adsorbed Ti atom on free-standing monolayer 2H-WS2 under 2% biaxial compressive strain; rev-vdW-DF2 (remark: such values missed their lab check); E(+1/+2) - E_VBM -0.25 eV; E_CBM - E(+1/+2) 2.12 eV; charge-state transition energy E(+2/+1) on the absolute vacuum scale -6.09 eV
amorphous indium-gallium oxide (1:5 In:Ga), Ga atom (bonded to 6 O at 1.88 to 2.24 Å), undefected host, quenched structure no. 8; r2SCAN (remark: such values missed their lab check; a learned potential made the glass); ⁷¹Ga quadrupolar coupling constant C_Q -22.8 MHz; ηQ 0.33
SrHfO3 perovskite (2 Nd_Sr + 1 Sr vacancy per 8 f.u.), Pm-symmetry configuration, lowest in energy of those found, stress σ = 0; PBEsol (remark: not checked against measurements); ω_min of the optical phonons at Γ (39-atom cell, nonanalytic term excluded) 61 cm^-1; frequency of the hardest optical Γ mode in the 39-atom cell with no LO-TO correction 814 cm^-1
non-crystalline In2O3, O atom (bonded to 4 In; 3.54 Å from the defect) at two interstitial H from a split H2 (charge 0; as one H on metal and a hydroxyl; the metals nearest to either H are In at 1.7 Å, In at 2.7 Å, In at 2.8 Å, In at 2.9 Å and In at 3.2 Å); r2SCAN (remark: not checked against measurements; a learned potential made the glass; includes a lasting rearrangement of the glass; with the core hole its sign may differ); initial-state O 1s core-level shift (CLS) from the mean O binding energy in the defect-free film -0.17 eV; initial-state O 1s core-level binding energy shift relative to the same atom in the defect-free structure -0.39 eV